Simulation summary

PBEsol gives a neutral Ge monovacancy (V_Ge) in ordered Sn0.5Ge0.5 (No. 51) (32-atom supercell, Ge-rich conditions) (remark: doubtful: it includes the strain energy of another functional's geometry) a defect formation enthalpy ΔHf of 1.38 eV.
PBE predicts that a (0 0 1)-oriented MnVO4 surface (No. 14) (4.9 Å thick film) has a magnetic moment per atom of 0.67 Bohr magnetons per atom.
HSE06@PBE predicts that ordered InSe0.5S0.5 (No. 187) has a theoretical widest gap in the density of states around EF of 1.237 eV and a theoretical ε(lowest unoccupied) − ε(highest occupied) of 1.237 eV.
LDA gives In substituting for Zn in HgZnTe2 (P-4m2) (25% In) a theoretical ε(lowest unoccupied) − ε(highest occupied) of 0.000 eV.
rev-vdW-DF2 predicts that a neutral S monovacancy (V_S) (next to 3 Sn) in TiSn3S4Te4 (No. 160) (24-atom supercell) has an electronic density of states near the Fermi level (within about 0.4 eV) of 0.497 states/eV per atom.
PBEsol predicts that a nanosheet of Mo2SeS2Te has a mean nearest-neighbor separation of 2.460 Å, a thickness t measured between outermost atomic centres of 3.548 Å, a lattice parameter a of 3.260 Å, a unit cell dimension b of 5.613 Å, a mean S–neighbor distance (3 nearest neighbors) of 2.396 Å and a mean Se–neighbor distance (3 nearest neighbors) of 2.517 Å.
PBE gives a (10-10)-oriented hexagonal Pd2Si surface (5.7 Å thick film) an electronic density of states near the Fermi level (within about 0.2 eV) of 0.316 states/eV per atom.
PBEsol gives Co3Ga (No. 194) an electronic density of states near the Fermi level (within about 0.2 eV) of 1.311 states/eV per atom, a degree of spin polarisation around EF of -78.11 % and a largest on-site spin moment of 1.300 μB.
PBEsol gives CdHgZnTe3 (No. 1) a lattice parameter a of 7.755 Å, a unit cell dimension b of 7.767 Å and a unit-cell parameter c of 7.787 Å.
WC gives a (11-20) slab of CsBiF6 (about 8 Å thick, with bromine in place of the outermost fluorine) a theoretical direct gap Eg,dir of 1.323 eV.
PBE gives a neutral Te monovacancy (V_Te) (site 2 of 3) in ordered ZnSe0.5Te0.5 (No. 156) (36-atom cell, μi = μi(pure element)) a defect formation enthalpy ΔHf of 2.77 eV.
r2SCAN predicts that a (10-11)-oriented Ag surface (No. 166) (12.3 Å thick film) has a mean nearest-neighbor separation of 2.867 Å, a separation of the film's two opposite outermost atomic planes of 10.86 Å and a minimum interatomic distance of 2.834 Å.
PBEsol gives a Ti substitutional on Ta (Ti_Ta) in Ta2WRu (No. 123) (1 of 16 replaced) a lattice parameter a of 3.168 Å, a unit-cell parameter c of 6.353 Å, a doped-site bond distance d_avg, averaged over the 8 nearest neighbours of 2.738 Å and a volumetric strain based on volume per atom of -0.406 %.
r2SCAN+D3(BJ) predicts that ordered Si2.5Ge0.5C2 (No. 8) has an electronic density of states near the Fermi level (within about 0.4 eV) of 0.091 states/eV per atom.
WC predicts that a S substitutional on N (S_N) (site 5 of 6) in GaAl2N3 (No. 156) (1 of 24 replaced) (remark: doubtful) has a total spin moment ms of the cell of 0.000 μB and a largest on-site spin moment of 0.000 μB.
PBE gives a (1 0 0)-oriented TiMo3N2 surface (No. 44) (6.4 Å thick film) a workfunction of 3.92 eV.